Calculated properties

SrAl2Si2O8 (P-3c1) | DFT-r2SCAN | mean atoms-in-molecules (AIM) charge on Sr: 1.72 e | mean atoms-in-molecules (AIM) charge on Al: 2.58 e | mean atoms-in-molecules (AIM) charge on Si: 3.33 e | mean atoms-in-molecules (AIM) charge on O: -1.69 e
SrZn2GaSi (I4mm) | DFT-r2SCAN | mean atoms-in-molecules (AIM) charge on Sr: 1.36 e | mean atoms-in-molecules (AIM) charge on Zn: -0.02 e | mean atoms-in-molecules (AIM) charge on Ga: -0.47 e | mean atoms-in-molecules (AIM) charge on Si: -0.83 e
Ti6Fe7Al16 (Fm-3m) | DFT-r2SCAN | mean atoms-in-molecules (AIM) charge on Ti: 1.14 e | mean atoms-in-molecules (AIM) charge on Fe: -3.15 e | mean atoms-in-molecules (AIM) charge on Al: 0.95 e
Pt₃In₂Bi intermetallic (Cmcm) | DFT-r2SCAN | mean atoms-in-molecules (AIM) charge on Pt: -0.83 e | mean atoms-in-molecules (AIM) charge on In: 0.88 e | mean atoms-in-molecules (AIM) charge on Bi: 0.72 e
CH₆CaN₂O₁₀Re₂ (P-1) | r2SCAN+rVV10 | mean atoms-in-molecules (AIM) charge on Ca: 1.69 e | mean atoms-in-molecules (AIM) charge on Re: 2.94 e | mean atoms-in-molecules (AIM) charge on C: 2.06 e | mean atoms-in-molecules (AIM) charge on O: -1.02 e | mean atoms-in-molecules (AIM) charge on N: -1.30 e | mean atoms-in-molecules (AIM) charge on H: 0.53 e
lead indium protactinium chloride PbIn₂PaCl₈ (P2/m) | r2SCAN+rVV10 | mean atoms-in-molecules (AIM) charge on Pb: 1.37 e | mean atoms-in-molecules (AIM) charge on In: 0.82 e | mean atoms-in-molecules (AIM) charge on Pa: 2.49 e | mean atoms-in-molecules (AIM) charge on Cl: -0.69 e
lead yttrium cobalt oxide PbY₂CoO₆ (P2₁/c) | r2SCAN+U | mean atoms-in-molecules (AIM) charge on Pb: 2.06 e | mean atoms-in-molecules (AIM) charge on Y: 2.24 e | mean atoms-in-molecules (AIM) charge on Co: 1.40 e | mean atoms-in-molecules (AIM) charge on O: -1.32 e
KCdAu₃(CN)₆ (P312) | DFT-r2SCAN | mean atoms-in-molecules (AIM) charge on K: 0.88 e | mean atoms-in-molecules (AIM) charge on Cd: 1.43 e | mean atoms-in-molecules (AIM) charge on Au: 0.34 e | mean atoms-in-molecules (AIM) charge on C: 0.90 e | mean atoms-in-molecules (AIM) charge on N: -1.46 e
CsPb2F7 (Cmmm) | DFT-r2SCAN | mean atoms-in-molecules (AIM) charge on Cs: 0.94 e | mean atoms-in-molecules (AIM) charge on Pb: 2.04 e | mean atoms-in-molecules (AIM) charge on F: -0.72 e
yttrium nickel arsenide Y₂Ni₁₂As₇ (P-6) | DFT-r2SCAN | mean atoms-in-molecules (AIM) charge on Y: 1.71 e | mean atoms-in-molecules (AIM) charge on Ni: 0.03 e | mean atoms-in-molecules (AIM) charge on As: -0.54 e
Pd₃PtGa intermetallic (Pnma) | DFT-r2SCAN | mean atoms-in-molecules (AIM) charge on Pd: -0.13 e | mean atoms-in-molecules (AIM) charge on Pt: -0.41 e | mean atoms-in-molecules (AIM) charge on Ga: 0.79 e
calcium titanium oxide CaTi₂O₅ (Cmcm) | DFT-r2SCAN | mean atoms-in-molecules (AIM) charge on Ca: 1.57 e | mean atoms-in-molecules (AIM) charge on Ti: 2.32 e | mean atoms-in-molecules (AIM) charge on O: -1.24 e
Zr₂CuAl₂ intermetallic (C2/m) | DFT-r2SCAN | mean atoms-in-molecules (AIM) charge on Zr: 1.25 e | mean atoms-in-molecules (AIM) charge on Cu: -2.16 e | mean atoms-in-molecules (AIM) charge on Al: -0.18 e
Ni3(PO4)2 (P-1) | r2SCAN+U | mean atoms-in-molecules (AIM) charge on Ni: 1.41 e | mean atoms-in-molecules (AIM) charge on P: 3.87 e | mean atoms-in-molecules (AIM) charge on O: -1.50 e
LaPt₂GaAl intermetallic (P4/nmm) | DFT-r2SCAN | mean atoms-in-molecules (AIM) charge on La: 1.66 e | mean atoms-in-molecules (AIM) charge on Pt: -1.97 e | mean atoms-in-molecules (AIM) charge on Ga: 0.37 e | mean atoms-in-molecules (AIM) charge on Al: 1.91 e
barium palladium fluoride BaPd₂F₈ (C2/m) | DFT-r2SCAN | mean atoms-in-molecules (AIM) charge on Ba: 1.79 e | mean atoms-in-molecules (AIM) charge on Pd: 1.61 e | mean atoms-in-molecules (AIM) charge on F: -0.63 e